We ran PBE on ordered Rb0.5K0.5LaTe2 (space group C2/m) (+1.5% strain applied along the [001] axis) and found that its calculated band gap E_g is 1.7 eV.

When ordered W0.5Mo0.5O3 (space group Imma) is calculated with HSE06@PBE, the calculated band gap E_g is 1.8 eV.

When ordered Ga0.8Al0.2As0.8Sb0.2 (space group Imm2) (-2.4% strain applied along the [001] axis) is calculated with PBEsol, the calculated band gap E_g is 0.4 eV.

We ran PBE on HfNb (space group Cm) and found that its calculated band gap E_g is 0.0 eV. Measurements on HfNb (phase not stated) find a band gap of 0 eV (a metal, no gap).

We ran HSE06@PBE on K6S4Zn (space group P63mc) and found that its calculated band gap E_g is 3.0 eV.

We ran GW (G0W0 from PBE) on ordered GaSe0.5S0.5 (space group P-6m2) and found that its calculated band gap E_g is 2.0 eV.

We ran PBE0@PBE on Al4P2AsSb (space group Cm) (+1.5% uniaxial strain along [010]) and found that its calculated band gap E_g is 2.1 eV.

We ran PBE on stannic oxide (SnO2) (space group P42/nmc) and found that its calculated band gap E_g is 1.0 eV. In experiments on SnO2 (P42/mnm), the band gap is 3.5 eV (approximate).